Computed values

DFT-HSE06 predicts that rhombohedral Cd2Fe3Si [R-3m, No. 166] (+2.4% biaxial strain parallel to (0001)) (remark: without LO-TO splitting) has a highest zone-center phonon of 390 cm-1.
MGGAC gives Ga5As4Sb [R3m] an electron effective mass of 0.10 m_e.
DFT-r2SCAN gives monoclinic CaMg3H4N4 [P2, No. 3] a formation energy of -0.71 eV/atom.
DFT-PBEsol predicts that rhombohedral BeCd2ZnTe4 [R3m, No. 160] (+1% biaxial strain parallel to (0001)) has a lowest optical phonon at the zone centre (negative if imaginary) of 26.73 cm⁻¹.
DFT-r2SCAN gives rhombohedral Hf2AuC [R3m, No. 160] a density of states within about 0.2 eV of the Fermi level of 0.881 states/eV per atom, a mean Fermi velocity of 2.875 10⁵ m/s, a Drude plasma energy (mean over directions) of 4.332 eV, a Drude plasma energy (in the basal plane) of 4.870 eV, a Drude plasma energy (along c) of 2.977 eV and a resistivity times mean free path, ρλ (mean over directions) of 9.959 10⁻¹⁶ Ω m².
r²SCAN+D3(BJ) predicts that NbTiSSe3 [P3m1] has a lowest optical phonon at the zone centre (negative if imaginary) of 23.45 cm⁻¹.
DFT-r2SCAN predicts that SrCaY2Au4Zn4 [C2/m] (+2.4% biaxial strain in the (001) plane, other dimensions held) has an energy relative to the unstrained cell of 11.42 meV/atom and a mean in-plane stress, positive in tension of 3.262 GPa.
DFT-PBEsol predicts that triclinic GaAsSSe3 [P1, No. 1] has a shear modulus (Hill average) of 12.17 GPa, a Young's modulus (Hill average) of 30.46 GPa, a Poisson's ratio (Hill average) of 0.252, a longitudinal speed of sound in a polycrystal of 2.841 km/s and a transverse speed of sound in a polycrystal of 1.637 km/s.
MACE-MPA-0 (machine-learned potential) predicts that cubic Zn3PtSn8 [Pm-3m, No. 221] has a lowest optical phonon at the zone centre (negative if imaginary) of 35.01 cm⁻¹.
GLLB-SC predicts that monoclinic BiSbTe3 [P2_1/m, No. 11] has a calculated smallest direct gap of 1.137 eV.
HSE12 gives C15 NbCo2 [Fd-3m] (remark: without LO-TO splitting) a highest zone-center phonon of 414 cm-1.
rVV10 gives trigonal V2MoS5Te [P3m1, No. 156] (lattice parameters set to W2MoS5Te values) a density of states within about 0.2 eV of the Fermi level of 0.390 states/eV per atom, a spin polarisation near the Fermi level of -56.82 % and a largest spin moment on one atom of 0.757 μB.
DFT-PBEsol gives LaYO2 [R-3m] (at 1.5 GPa) (remark: without LO-TO splitting) a highest zone-center phonon of 575 cm-1.
DFT-r2SCAN gives Pt2Pd2Mg [Immm] a calculated band gap of 0.00 eV.
PET-OMAD-S (machine-learned potential) predicts that cubic Mg3PCl3 [Pm-3m, No. 221] has a volume of 19.9 Å³/atom.
DFT-r2SCAN predicts that Mo5Pt3 [Cmmm] has a volume of 15.3 Å³/atom.
DFT-r2SCAN predicts that trigonal Zn6S3Se2Te [P3m1, No. 156] (+1.5% biaxial strain in (0001), no Poisson relaxation) (remark: without LO-TO splitting) has a highest zone-center phonon of 322 cm-1.
BEEF-vdW predicts that monoclinic LaLu2F3At6 [Cm, No. 8] (remark: doubtful) has an electron effective mass of 3.28 m_e.
DFT-r2SCAN gives trigonal BaV2PdO8 [P-3, No. 147] a static dielectric constant of 11.6.
DFT-PBEsol gives monoclinic ordered Zn0.25Hg0.75Se0.5S0.25Te0.25 [Pm, No. 6] a bulk modulus of 52 GPa.
AM05 gives tetragonal Mg4ScAg [P4/mmm, No. 123] a density of states within about 0.2 eV of the Fermi level of 0.710 states/eV per atom.
DD-PBE0 predicts that orthorhombic ordered Hf0.5Ti0.5SiO4 [C222, No. 21] (uniaxial [010] strain of -1.5%) has a calculated band gap of 4.77 eV.
DFT-PBEsol gives cubic Li3TaS4 [P-43m, No. 215] a lowest optical phonon at the zone centre (negative if imaginary) of 86.96 cm⁻¹, a mean electronic relative permittivity of 3.051, a mean lattice thermal conductivity at 300 K of 2.065 W/(m K), a mean lattice thermal conductivity at 300 K with a single isotope of each element of 2.065 W/(m K), a long-wavelength refractive index (mean over directions) of 1.747 and a birefringence (extraordinary less ordinary index) of 0.000.
PBEsol+D3(BJ) predicts that rhombohedral ordered Hg0.2Zn0.8Te [R3m, No. 160] (uniaxial [1-100] strain of -1.5%) has a calculated smallest direct gap of 0.261 eV.
DFT-PBEsol gives cubic ordered Si0.75Ge0.25C [P-43m, No. 215] a shear modulus (Hill average) of 176.4 GPa, a Young's modulus (Hill average) of 414.4 GPa, a highest zone-centre vibration of the computed cell of 801.8 cm⁻¹, an energy of mixing from SiC and GeC in the F-43m structure of 5.145 meV/atom, a Poisson's ratio (Hill average) of 0.175 and a Vickers hardness (empirical estimate) of 26.63 GPa.
DFT-r2SCAN gives Al3PAs2 [P3m1] a volume of 22.0 Å³/atom.
DFT-HSE06 predicts that half-Heusler TiIrAs has an electron effective mass of 0.32 m_e.
DFT-PBEsol predicts that Bi2O2Te [I4/mmm] (+3% uniaxial strain along [001], other dimensions held) has a lowest optical phonon at the zone centre (negative if imaginary) of 42.31 cm⁻¹.
DFT-HSE06 predicts that trigonal Ba2Ni2Pt [P-3m1, No. 164] has a density of states within about 0.4 eV of the Fermi level of 0.592 states/eV per atom, a highest zone-centre vibration of the computed cell of 192.4 cm⁻¹ and an energy of mixing from Ba2Ni3 and Ba2Pt3 in the P-3m1 structure of -81.03 meV/atom.
DFT-HSE06 gives antiperovskite La3InO [Pm-3m, No. 221] (+2.25% strain along [110], no Poisson relaxation) a lowest optical phonon at the zone centre (negative if imaginary) of 78.63 cm⁻¹.
DFT-PBEsol gives Sc2SbS [R3m] a density of states within about 0.2 eV of the Fermi level of 0.641 states/eV per atom, a mean Fermi velocity of 2.951 10⁵ m/s, a shear modulus (Hill average) of 43.17 GPa, a Young's modulus (Hill average) of 110.1 GPa, an elastic constant C11 of 125.5 GPa and an elastic constant C12 of 44.12 GPa.
DFT-PBEsol gives cubic ordered V3Sn0.5Ge0.5 [Pm-3, No. 200] a volume of 13.9 Å³/atom.